Simulation summary

formula & symmetry & theory & V/N [Å³ per atom] \\
\hline
tetragonal ZrTiGe$_{2}$O$_{8}$ & I-4, tetragonal & DFT-PBEsol & 9.9 \\